{"compound": "amorphous In2O3", "system": "O atom (bonded to 4 In; 2.73 Å from the defect) at an O vacancy holding one H (charge -1; as H on metal; the missing O was bonded to 3 In; nearest metals In at 1.7 Å, In at 1.9 Å, In at 2.2 Å, In at 3.3 Å and In at 3.7 Å)", "method": "LAK on r2SCAN geometries", "remark": "such values missed their lab check; a learned potential made the glass; the structure isn't a minimum in HSE06; it may ionize in a larger cell; metals trap two of the electrons, and in HSE06 such forms are almost never as stable as charge +1", "quadrupole coupling C_Q of ¹⁷O [MHz]": 2.25}
{"compound": "amorphous InGaZnO_x (In/Ga/Zn molar ratio 4/1/1)", "system": "O atom (bonded to 4 In at 2.12 to 2.35 Å), defect-free, quenched sample 5", "method": "DFT (r2SCAN)", "remark": "such values missed their lab check; a learned potential made the glass", "quadrupole coupling C_Q of ¹⁷O [MHz]": 1.88, "field-gradient asymmetry η": 0.15}
{"compound": "a-Ga-Zn-O (cation ratio Ga:Zn = 1:1)", "system": "O atom (neighbours Ga at 1.86 Å (which has 4 O), Ga at 1.86 Å (5 O), Zn at 2.21 Å (4 O), Zn at 2.27 Å (5 O); 2.61 Å from the defect) at an O vacancy (charge +2; the missing O was bonded to 2 Ga and 1 Zn; nearest metals Zn at 1.5 Å, Ga at 2.1 Å, Ga at 2.9 Å, Zn at 3.1 Å and Ga at 3.3 Å)", "method": "LAK on r2SCAN geometries", "remark": "such values missed their lab check; a learned potential made the glass; includes a lasting rearrangement of the glass; the sign means little, as η is near 1", "quadrupole coupling C_Q of ¹⁷O [MHz]": 3.48, "field-gradient asymmetry η": 0.95}
{"compound": "amorphous In-Ga oxide (In:Ga = 3:1)", "system": "O atom (bonded to 3 In and 1 Ga at 1.86 to 2.33 Å), defect-free, quenched sample 7", "method": "HSE06 on r2SCAN geometries", "remark": "such values missed their lab check; a learned potential made the glass", "quadrupole coupling C_Q of ¹⁷O [MHz]": -2.23}
{"compound": "amorphous In-Ga oxide (In:Ga = 1:5)", "system": "O atom (bonded to 1 In and 2 Ga; 2.82 Å from the defect) at interstitial H (charge -1; as H on metal; nearest metals Ga at 1.5 Å, Ga at 2.6 Å, Ga at 2.7 Å, In at 2.8 Å and Ga at 3.1 Å)", "method": "DFT (r2SCAN)", "remark": "such values missed their lab check; a learned potential made the glass; usually not the lowest form at this charge; includes a lasting rearrangement of the glass; the sign means little, as η is near 1", "quadrupole coupling C_Q of ¹⁷O [MHz]": 4.84, "field-gradient asymmetry η": 0.92}
{"compound": "a-In-Ga-O (cation ratio In:Ga = 2:1)", "system": "O atom (bonded to 3 In and 1 Ga; 3.11 Å from the defect) at an O vacancy (charge +2; the missing O was bonded to 2 In and 1 Ga; nearest metals Ga at 2.0 Å, In at 2.3 Å, In at 2.6 Å, Ga at 2.9 Å and Ga at 3.7 Å)", "method": "LAK on r2SCAN geometries", "remark": "such values missed their lab check; a learned potential made the glass; the sign means little, as η is near 1", "quadrupole coupling C_Q of ¹⁷O [MHz]": 3.01}
{"compound": "amorphous InGaZnO_x (In/Ga/Zn molar ratio 4/2/3)", "system": "O atom (bonded to 3 In and 1 Zn; 2.92 Å from the defect) at an O vacancy (charge +2; the missing O was bonded to 4 In; nearest metals In at 2.3 Å, In at 2.5 Å, In at 2.6 Å, Zn at 3.2 Å and In at 3.4 Å)", "method": "LAK on r2SCAN geometries", "remark": "such values missed their lab check; a learned potential made the glass", "quadrupole coupling C_Q of ¹⁷O [MHz]": 1.82}
{"compound": "amorphous Ga-Zn oxide (Ga:Zn = 2:1)", "system": "O atom (bonded to 2 Ga and 1 Zn; 3.97 Å from the defect) at interstitial H (charge -1; as H on metal; nearest metals Ga at 1.5 Å, Ga at 2.6 Å, Ga at 2.8 Å, Ga at 3.1 Å and Zn at 3.1 Å)", "method": "DFT (r2SCAN)", "remark": "such values missed their lab check; a learned potential made the glass; usually not the lowest form at this charge; includes a lasting rearrangement of the glass", "quadrupole coupling C_Q of ¹⁷O [MHz]": 5.61, "field-gradient asymmetry η": 0.37}
{"compound": "amorphous InGaZnO_x (In/Ga/Zn molar ratio 1/1/2)", "system": "O atom (bonded to 4 Zn; 3.11 Å from the defect) at an O vacancy (charge +2; the missing O was bonded to 1 Ga and 3 Zn; nearest metals Zn at 1.7 Å, Zn at 2.4 Å, Ga at 2.4 Å, Zn at 3.0 Å and Ga at 3.3 Å)", "method": "HSE06 on r2SCAN geometries", "remark": "such values missed their lab check; a learned potential made the glass; includes a lasting rearrangement of the glass; the sign means little, as η is near 1", "quadrupole coupling C_Q of ¹⁷O [MHz]": 1.11}
{"compound": "a-Ga-Zn-O (cation ratio Ga:Zn = 1:5)", "system": "O atom (bonded to 4 Zn at 1.97 to 2.09 Å), defect-free, quenched sample 3", "method": "DFT (r2SCAN)", "remark": "such values missed their lab check; a learned potential made the glass", "quadrupole coupling C_Q of ¹⁷O [MHz]": 2.37, "field-gradient asymmetry η": 0.85}
{"compound": "a-In-Zn-O (cation ratio In:Zn = 2:1)", "system": "O atom (bonded to 3 In and 1 Zn; 3.05 Å from the defect) at an O vacancy with one H 3.8 Å away (charge -1; as H on metal; the missing O was bonded to 3 In and 1 Zn; the metals nearest to the vacant site are Zn at 1.8 Å, In at 1.8 Å, In at 2.2 Å, Zn at 2.9 Å and In at 3.2 Å)", "method": "HSE06 on r2SCAN geometries", "remark": "such values missed their lab check; a learned potential made the glass; it may ionize in a larger cell; metals trap two of the electrons, and in HSE06 such forms are almost never as stable as charge +1; the sign means little, as η is near 1", "quadrupole coupling C_Q of ¹⁷O [MHz]": 2.15}
{"compound": "amorphous InGaZnO_x (In/Ga/Zn molar ratio 3/1/1)", "system": "O atom (bonded to 3 In; 3.59 Å from the defect) at an O vacancy holding one H (charge +1; as H on metal; the missing O was bonded to 2 In, 1 Ga and 1 Zn; nearest metals Ga at 1.8 Å, Zn at 2.3 Å, In at 2.6 Å, In at 2.9 Å and In at 3.1 Å)", "method": "HSE06 on r2SCAN geometries", "remark": "such values missed their lab check; a learned potential made the glass", "quadrupole coupling C_Q of ¹⁷O [MHz]": 4.50}
{"compound": "amorphous InGaZnO_x (In/Ga/Zn molar ratio 2/1/1)", "system": "O atom (bonded to 1 In and 2 Ga at 1.83 to 2.16 Å), defect-free, quenched sample 8", "method": "HSE06 on r2SCAN geometries", "remark": "such values missed their lab check; a learned potential made the glass", "quadrupole coupling C_Q of ¹⁷O [MHz]": 4.67}
{"compound": "amorphous InGaZnO_x (In/Ga/Zn molar ratio 1/2/1)", "system": "O atom (bonded to 2 In and 1 Ga at 1.82 to 2.18 Å), defect-free, quenched sample 6", "method": "HSE06 on r2SCAN geometries", "remark": "such values missed their lab check; a learned potential made the glass", "quadrupole coupling C_Q of ¹⁷O [MHz]": 5.52}
{"compound": "amorphous InGaZnO4 of low density (5.53 g/cm³)", "system": "O atom (bonded to 1 In, 1 Ga and 1 Zn; 3.35 Å from the defect) at an O vacancy (charge +2; the missing O was bonded to 1 In, 1 Ga and 2 Zn; nearest metals Zn at 1.5 Å, Ga at 2.3 Å, In at 2.4 Å, Ga at 3.2 Å and Zn at 3.3 Å)", "method": "HSE06 on r2SCAN geometries", "remark": "such values missed their lab check; a learned potential made the glass", "quadrupole coupling C_Q of ¹⁷O [MHz]": 4.38}
{"compound": "a-In-Ga-O (cation ratio In:Ga = 1:2)", "system": "O atom (bonded to 2 In and 1 Ga at 1.82 to 2.19 Å), defect-free, quenched sample 6", "method": "HSE06 on r2SCAN geometries", "remark": "such values missed their lab check; a learned potential made the glass", "quadrupole coupling C_Q of ¹⁷O [MHz]": 5.71}